First-principles data

| Crystal | Space group | Case | Method | Remark | Result |
|---|---|---|---|---|---|
| N atom in an interstitial site at the Σ5 (210) symmetric tilt grain boundary with tilt axis [001] in fluorite NiSi2 | - | one solute per 1.30 nm² of boundary area | DFT (r2SCAN) | not checked against measurements; the cut leaves faces that lie above the crystal's plain ones | Rice-Wang change in work of separation per solute atom, solute at its most stable site on either fracture surface (negative if embrittling) -0.06 eV; W_sep(segregated) − W_sep(clean), solute at the lowest-energy site on either fracture surface -0.01 J/m^2; solute segregation energy to the free surface of NiSi2, interstitial bulk reference, most favourable site on either fracture surface (negative favours segregation) -2.76 eV |
| initially bare amorphous InGaZnO4, after adsorbing 12.0 HBr per nm² | - | 1.16 nm² cell | r2SCAN+rVV10 | a rebuilt layer, which a real surface needn't reach; one patch of a glass that a learned potential made | broken back-bond count per simulation cell 18 |
| silicon in place of an titanium atom in amorphous TiSi | - | site average | DFT (r2SCAN) | not checked against measurements; a learned potential made the glass | E_sub (vs. bulk Si and bulk Ti) 1.71 eV |
| gas-phase dissociative electron attachment e⁻ + InMe2(tBu) → InMe(tBu) + CH3⁻ | - | - | PBE0-D3(BJ)//ωB97X-D3(BJ) | not checked against measurements | thermochemical threshold Eth(0 K) 2.59 eV |
| Cl-terminated Si(100)-(2×1) (one Cl per dimer atom) | - | etch step (*Si)2(*SiCl)Si• + XeF2(g) → (*Si)2(*SiCl)SiF + XeF(g) (the dangling bond taking F from XeF2), periodic slab with a lateral area of 1.18 nm² | RPBE//r2SCAN+rVV10 | r2SCAN+rVV10 missed its lab check on barriers; no saddle was found; semilocal DFT tends to lower or remove radicals' barriers | overall activation energy (maximum energy rise from any state to any later state, desorption included) 0.00 eV |
| amorphous In-Ga-Zn-O (In:Ga:Zn = 2:2:1) | - | O atom (neighbours Ga at 1.84 Å (which has 4 O), Zn at 1.94 Å (4 O), Ga at 1.97 Å (5 O)), pristine, quenched model 2 | LAK ΔSCF on r2SCAN geometries | not checked against measurements; a learned potential made the glass | oxygen 1s core-level binding energy minus its mean value in the film without defects -0.15 eV |
| H-transfer step from adsorbed CH2CHCH to the Cu(111) surface, CH2CHCH* → CHCHCH* + H* | - | - | RPBE//rev-vdW-DF2 | not checked against measurements | reaction energy for separately adsorbed reactants and products 0.51 eV |
| tetragonal CsRh2As2 | I4/mmm, no. 139 | r2SCAN-relaxed structure | r2SCAN + Boltzmann transport with a constant mean free path | this method missed its lab check; so anisotropic that a polycrystal's value can lie far from the mean | low-field Hall coefficient R0 for H ∥ a at T = 295 K -8.27 ×10⁻¹⁰ m³/C; normal Hall coefficient at 295 K in a weak magnetic field parallel to c (negative for n-type conduction) -9.02 ×10⁻¹⁰ m³/C; ordinary ⟨RH⟩ (295 K, B → 0, orientation average) -8.52 ×10⁻¹⁰ m³/C |
| fluorinated β-Ga2O3(010), with 11.6 F per nm² | - | ligand transfer F* + AlCl(CH3)2 → CH3* + AlFCl(CH3), which hands CH3 to a top Ga atom (originally bonded to 3 F and 2 O), 1.37 nm² cell | rev-vdW-DF2//r2SCAN+rVV10 | not checked against measurements; the surface is metastable, as it has a lower form | reactant adsorption energy before reaction (negative means binding) -1.78 eV; ΔE_rxn (separated reactants → separated products) -1.17 eV; reaction energy from the separated reactants to the adsorbed products, before desorption -2.45 eV; desorption energy of the gaseous reaction product 1.28 eV |
| ethylene glycol adsorbed on hydroxylated α-Al2O3(0001), with 15.3 bridging OH per nm² | - | associative (non-dissociative) adsorption at 0.73 nm⁻² | r2SCAN+rVV10 | - | net Bader charge of the adsorbate -0.04 e; vacuum level shift ΔE_vac due to adsorption 0.04 eV |
| anatase TiO2 | - | (001) film at -3% biaxial strain, space group I41/amd, the ideal anatase cell's axes a ≤ b, single domain at 0 K and fixed strain | DFT (LDA) | the same calculation in r2SCAN+rVV10 missed its lab check; its symmetry isn't settled | average total (electronic + ionic) dielectric constant 30.7; static out-of-plane permittivity 26.0; zero-frequency relative permittivity along a 33.0; b-axis static dielectric constant 33.0; c-axis static κ 26.0 |
| Cu on Mo's site in amorphous Mo2C | - | mean over sites | PBEsol on r2SCAN geometries | not checked against measurements; a learned potential made the glass | E_sub (vs. bulk Cu and bulk Mo) 0.87 eV |
| Mo(110)-(2×1) with 0.5 ML of O in threefold hollow sites | - | Cl atom (bonded to Al) of intact adsorbed AlCl3, surface coverage 0.89 nm⁻² | PBEsol ΔSCF on r2SCAN+rVV10 geometries | its lab check passed, but had no case like this; at best metastable, as a reacted form is lower | Cl 2p3/2 core-level binding energy (CLBE, Fermi-level reference, aligned to one measured peak) 199.41 eV |
| amorphous SiO2 with 4.1 OH per nm² | - | reaction C4H10O3P* + H2O → BuPO3H2 + OH* at a full inhibitor layer of butylphosphonic acid (bound by BuPO3H2 + OH* → PC4H10O3* + H2O; 3.4 per nm²), 1.45 nm² cell | r2SCAN+rVV10 | this method missed its lab check on layers' densities and losses; one patch of a glass that a learned potential made; the slab has a lower form | adsorbed-product state energy with respect to the isolated reactants -0.51 eV; ΔE_rxn (separated reactants → separated products) 0.62 eV; reaction energy for desorption of the gaseous product 1.13 eV |
| amorphous In-Zn oxide (In:Zn = 1:3) | - | O atom (bonded to 2 In and 2 Zn; 2.64 Å from the defect) at interstitial H (charge -1; as H on metal; nearest metals In at 2.0 Å, In at 2.1 Å, Zn at 2.4 Å, Zn at 2.6 Å and Zn at 2.7 Å) | HSE06 on r2SCAN geometries | such values missed their lab check; a learned potential made the glass; usually not the lowest form at this charge; the sign means little, as η is near 1 | ¹⁷O quadrupolar coupling constant C_Q -2.21 MHz |
| ligand exchange between TiBr4 and SiH3N(CH3)2 to give Ti(N(CH3)2)Br3 and SiH3Br in the gas phase | - | - | PW6B95-D3(BJ)//ωB97X-D3(BJ) | not checked against measurements | enthalpy of the singlet transition state relative to the separated reactants at 298 K 34.0 kJ mol⁻¹ |
| Al in place of Zn at the 180° domain wall on (10-10) in wurtzite ZnO | - | the zigzag inversion boundary IDB*, charge +1, one defect per 201 Å² of wall, wall moving held flat | r2SCAN+rVV10 | not checked against measurements | clean-wall barrier for an equal wall area 2.947 eV |
| S substituting for Al at the (101)[010] symmetric tilt grain boundary in θ-CuAl2 | - | one solute atom per 0.92 nm² | DFT-PBEsol | not checked against measurements; a lower structure of the clean boundary exists | Rice-Wang change in work of separation per solute atom, solute at its most stable site on either fracture surface (negative if embrittling) -0.74 eV |
| amorphous Al2O3 sandwiched between two W(110) electrodes | - | Al atom (bonded to 3 O at 1.87 to 1.97 Å and 3 W at 2.62 to 3.05 Å; 2.2 Å into the amorphous Al2O3 from the electrode's outer plane) in a stack | PBEsol ΔSCF on r2SCAN geometries | atoms' shifts narrowly missed their lab check; one small model of the interface; the stack has a lower, rebuilt form; the oxide's binding energies are probably too high | Al 2p core-electron binding energy (CEBE) from the Fermi level, with one-line calibration to experiment 74.25 eV |
| SiCl3OH on CsCl-type RuSi(110) terminated by both Ru and Si | - | - | rev-vdW-DF2 | - | minimum adsorbate–surface Cl–Ru distance 2.73 Å; length of the O–H bond in the adsorbed state 0.99 Å; length of the O–Si bond in the adsorbed state 1.61 Å; longest Si–Cl bond in the adsorbed species 2.08 Å |
| reaction Rh(CH2CHCHCH2)* + O* → Rh(CH2CHCHCH)* + OH* on the Rh(111) surface | - | - | rev-vdW-DF2 | - | dTS(C-H), breaking bond 1.39 Å; TS H···O distance (bond formation) 1.24 Å; ν_imag of the transition state (magnitude, slab frozen) 1477 cm-1; net atomic Bader charges summed over the adsorbate in the transition state -0.46 e; change in forward activation energy on including zero-point energy -0.15 eV |
| wurtzite ZnO | - | H–Cu defect pair (H(i)–Cu(Zn)), charge +1, spin 1/2, about Cs symmetry, nucleus: Zn with 4 O at 1.97 to 2.02 Å, 3.56 Å from the atom with the most spin | DD-PBE0 on HSE06 geometries | the isotropic part lacks core polarization | isotropic part of the zinc-67 hyperfine coupling 0.68 MHz; ⁶⁷Zn anisotropic hyperfine constant b (A∥ = a + 2b) 0.70 MHz |
| ligand substitution [Ni(H2O)6]²⁺ + C3H10N2 ⇄ [Ni(C3H10N2)(H2O)4]²⁺ + 2 H2O in aqueous medium | - | ligand, in any protonation state: 1,3-diaminopropane | ωB97M-V/C-PCM//B3LYP-D4 with no outer waters | the same calculation in ωB97M-V/SMD missed its lab check | base-10 logarithm of the binding constant K at 25 °C 15.6 |
| tetragonal ZrO2 (P42/nmc) with Ge on 12.5% of cation sites in a layer-by-layer filling of adjacent cation planes normal to the polar phase's c axis | - | variable-cell relaxation to zero stress, Zr28Ge4O64 supercell | DFT-PBEsol | the same calculation in r2SCAN+rVV10 missed its lab check | one third of the trace of the static dielectric tensor at fixed strain 35.2; lowest principal static dielectric constant at constant strain 20.9; second-largest principal static permittivity at constant strain 41.5; maximum principal static dielectric constant, strain-clamped 43.2 |